clean adatom-covered Si(111)-(2×2) surface, reaction Ge2H6(g) → GeH3* + GeH3* (dissociative adsorption; GeH3 goes to the Si rest atom and GeH3 to the Si adatom) at an adatom and the nearest rest atom (bare Si and bare Si), 1.54 nm² slab cell by RPBE//r2SCAN+rVV10 (remark: r2SCAN+rVV10 missed its lab check on barriers) → forward reaction barrier from the adsorbed state 0.51 eV, ΔE_TS with reactants at infinite separation as reference 0.73 eV, activation energy of the reverse reaction 2.21 eV, overall barrier height, largest energy difference between any state and a later, higher one 0.73 eV
amorphous SiO2 with 4.1 OH per nm², reaction O-H* + Mo(C6H6)2 → O-Mo(C6H6)(C6H6·H)* at a full inhibitor layer of bis(dimethylamino)dimethylsilane (bound by SiMe2(NMe2)2 + H* → SiC4H12N* + C2H7N; 2.1 per nm²), 1.45 nm² cell by optB88-vdW//r2SCAN+rVV10 (remark: not checked against measurements; one patch of a glass that a learned potential made; the slab has a lower form) → transition-state energy relative to the adsorbed state 2.39 eV